LaAlO<sub>3</sub> glass, reaction La-O + H2 → La-H + H-O of one molecule with one La-O bond, at one 2.22 Å La–O bond chosen for a low-energy product, with the attacked La bonded to 6 O and the leaving O bonded to 3 La at 118° and 127° to the bond, in the product by r2SCAN+rVV10 (remark: a learned potential made the glass; the attacked bond doesn't fully break) → distance from the attacked La to the leaving O 2.42 Å, distance from the attacked La to the molecule's attacking H 2.38 Å, distance from the molecule's attacking H to the transferred H 2.87 Å, distance from the leaving O to the transferred H 1.00 Å
La<sub>2</sub>Si<sub>2</sub>O<sub>7</sub> glass, reaction La-O + HBr → La-Br + H-O of one molecule with one La-O bond, product, typical 2.46 Å bond, attacked La [6 O], leaving O [1 Si, 2 La, 120° and 132° to the bond] by r2SCAN+rVV10 (remark: a learned potential made the glass; other bonds change too; the molecule falls apart with no barrier) → distance from the attacked La to the leaving O 4.60 Å, distance from the attacked La to the molecule's Br 2.99 Å, distance from the molecule's Br to the transferred H 3.30 Å, distance from the leaving O to the transferred H 0.99 Å